HISS gives a cubic RhIn2(111) slab [#225] (7.2 Å thin film) a work function of 4.15 eV.
BEEF-vdW predicts that a tetragonal BaCaZn(110) slab [#129] (8.1 Å thin film) has a work function of 2.81 eV.
r²SCAN predicts that the (110) surface of MgTi2Nb [P4/mmm] (4.7 Å film) has a work function of 3.91 eV.
r²SCAN predicts that a tetragonal Pt3AuZn2(110) slab [#123] (4.0 Å thin film) has a work function of 5.18 eV.